Calculated properties

* Ba₃SrAg₈Si₄S₁₆ (P-42m), (001)-oriented surface: r2SCAN+rVV10 surface energy 0.53 J/m2